LDA gives a neutral Ta-on-Hf antisite in HfTa2C3 in P-3m1, trigonal (pure-element reservoirs, 24-atom supercell) (remark: doubtful: it includes the strain energy of another functional's geometry) a defect formation enthalpy ΔHf of 1.01 eV.

GGA-PBEsol predicts that the neutral H self-interstitial in MgC4H4O4 in C2, monoclinic (pure-element reservoirs, 26-atom supercell) has a defect formation enthalpy ΔHf of 2.13 eV.

rVV10 predicts that a neutral Y vacancy in half-Heusler YPdSb in F-43m (24-atom cell, from the pure elements) (remark: doubtful: it includes the strain energy of another functional's geometry) has a defect formation enthalpy ΔHf of 3.95 eV.

GGA-PBEsol gives a neutral Nb vacancy in TaNbN in P3m1 (27-atom cell, from the pure elements) a defect formation enthalpy ΔHf of 2.98 eV.

GGA-PBEsol gives a neutral Fe vacancy in L12 Pd3Fe in Pm-3m (32-atom cell, Fe-rich) a defect formation enthalpy ΔHf of 1.44 eV.

GGA-PBE predicts that a neutral N vacancy defect in cubic Si3N4 (supercell of 28 atoms, under silicon-rich conditions) has a defect formation enthalpy ΔHf of 3.21 eV.

PET-OMAD-S (machine-learned potential) predicts that a neutral Mg vacancy defect in MgPt2In3 in R3m, rhombohedral (pure-element reservoirs, 24-atom supercell) has a defect formation enthalpy ΔHf of 2.25 eV.

GGA-PBE gives a neutral Si-on-Ge antisite in ordered CoGe0.25Si0.75 in R3, rhombohedral (pure-element reservoirs, 32-atom supercell) a defect formation enthalpy ΔHf of -0.91 eV.

GGA-PBEsol gives a neutral W vacancy defect in WCrO4 in P-42_1m, tetragonal (pure-element reservoirs, 24-atom supercell) a defect formation enthalpy ΔHf of 4.70 eV.

PW91 predicts that the neutral N self-interstitial in Mg2SnSiN4 in I-4, tetragonal (pure-element reservoirs, 32-atom supercell) (remark: doubtful: it includes the strain energy of another functional's geometry) has a defect formation enthalpy ΔHf of 3.84 eV.

r2SCAN+rVV10 gives a neutral Pb vacancy defect in Pb3SiGe2C6 in P31m, trigonal (pure-element reservoirs, 36-atom supercell) (remark: doubtful: it includes the strain energy of another functional's geometry) a defect formation enthalpy ΔHf of 4.23 eV.

PET-MAD-S 1.6+D3(BJ) (machine-learned potential) predicts that a neutral Al-on-As antisite (next to 3 Al and 1 Ga) in Ga2AlPAs2 in P3m1 (24-atom cell, from the pure elements) has a defect formation enthalpy ΔHf of 3.92 eV.

r²SCAN predicts that a neutral C vacancy defect (next to 1 Nb and 3 Si) in NbSiC2 in R3m, rhombohedral (pure-element reservoirs, 28-atom supercell) has a defect formation enthalpy ΔHf of 1.73 eV.

PET-OMat-S (machine-learned potential) gives a neutral Te-on-W antisite in ordered W0.5Mo0.5Te2 in P-6m2, hexagonal (pure-element reservoirs, 24-atom supercell) (remark: doubtful: it includes the strain energy of another functional's geometry) a defect formation enthalpy ΔHf of 3.01 eV.

AM05 gives the neutral Co self-interstitial in Co2Al5 in P6_3/mmc, hexagonal (supercell of 28 atoms, under cobalt-rich conditions) (remark: doubtful: it includes the strain energy of another functional's geometry) a defect formation enthalpy ΔHf of 0.60 eV.

GGA-PBE predicts that neutral C at an interstitial site in Y2BiO2 in I4/mmm, tetragonal (25-atom supercell, -0.75% in-plane biaxial strain, (001)-oriented in the ordered crystal's frame, pure-element reservoirs) (remark: doubtful: it includes the strain energy of another functional's geometry) has a defect formation enthalpy ΔHf of 3.75 eV.

GGA-PBEsol gives a neutral B vacancy defect in orthorhombic RuB2 (supercell of 24 atoms, under boron-rich conditions) a defect formation enthalpy ΔHf of 1.29 eV.

GGA-PBEsol gives a neutral Mn interstitial in Mn2Co21B6 in Fm-3m (29-atom cell, from the pure elements) (remark: doubtful) a defect formation enthalpy ΔHf of 1.09 eV.

PET-OMAD-S (machine-learned potential) gives a neutral W vacancy defect in β-WB in Cmcm, orthorhombic (supercell of 28 atoms, under tungsten-rich conditions) a defect formation enthalpy ΔHf of 1.47 eV.

PET-MAD-S 1.6 (machine-learned potential) predicts that a neutral Cu-on-Se antisite in Cu3Se2 in Cm, monoclinic (supercell of 30 atoms, under copper-rich conditions) has a defect formation enthalpy ΔHf of 1.67 eV.

PBE+D3(BJ) predicts that a neutral O vacancy defect (next to 3 Mg and 1 Sn) in SnMgO2 in P2_1/m, monoclinic (pure-element reservoirs, 32-atom supercell) (remark: doubtful: it includes the strain energy of another functional's geometry) has a defect formation enthalpy ΔHf of 5.32 eV.

LDA gives a neutral Ga vacancy defect (site 2 of 4) in InGa4AlP6 in P3m1, trigonal (pure-element reservoirs, 36-atom supercell) (remark: doubtful: it includes the strain energy of another functional's geometry) a defect formation enthalpy ΔHf of 4.49 eV.

GGA-PBEsol gives a neutral Co-on-Si antisite (site 1 of 4) in CoNi3Si4 in Pm, monoclinic (pure-element reservoirs, 32-atom supercell) a defect formation enthalpy ΔHf of 2.65 eV.

PET-OMat-S (machine-learned potential) predicts that a neutral Ta vacancy defect in Ta2O5 in Cmmm, orthorhombic (supercell of 28 atoms, under tantalum-rich conditions) has a defect formation enthalpy ΔHf of 13.08 eV.

GGA-PBE predicts that a neutral In vacancy defect in CuInGeSe4 in I-4, tetragonal (pure-element reservoirs, 35-atom supercell) (remark: doubtful: it includes the strain energy of another functional's geometry) has a defect formation enthalpy ΔHf of 2.97 eV.

r²SCAN gives neutral Cu at an interstitial site in Si4C3Ge in Amm2, orthorhombic (pure-element reservoirs, 32-atom supercell) a defect formation enthalpy ΔHf of 2.85 eV.

r²SCAN predicts that the neutral O self-interstitial in ordered Cd0.5Zn0.5O in Pmm2, orthorhombic (32-atom supercell, +1% in-plane biaxial strain, (100)-oriented in the ordered crystal's frame, pure-element reservoirs) (remark: doubtful: it includes the strain energy of another functional's geometry) has a defect formation enthalpy ΔHf of 0.81 eV.

GGA-PBE gives a neutral S-on-Se antisite in Sn4SSeTe2 in P2/m, monoclinic (32-atom supercell, -1.5% in-plane biaxial strain, (001)-oriented in the ordered crystal's frame, pure-element reservoirs) a defect formation enthalpy ΔHf of 0.08 eV.

PBE+D3(BJ) predicts that a neutral S vacancy defect (site 1 of 7) in W2Mo2SeS7 in Cm, monoclinic (pure-element reservoirs, 24-atom supercell) has a defect formation enthalpy ΔHf of 3.43 eV.

GGA-PBEsol gives a neutral Zr vacancy in HfTiZr2O8 in C222 (36-atom cell, from the pure elements) a defect formation enthalpy ΔHf of 17.05 eV.

GGA-PBE gives a neutral Zr vacancy defect (site 5 of 5) in ScZr in P3m1, trigonal (supercell of 40 atoms, under scandium-rich conditions) a defect formation enthalpy ΔHf of 2.14 eV.

GGA-PBEsol gives the neutral Sc self-interstitial in Sc2Sn2O7 in Fd-3m, cubic (pure-element reservoirs, 44-atom supercell) a defect formation enthalpy ΔHf of 3.06 eV.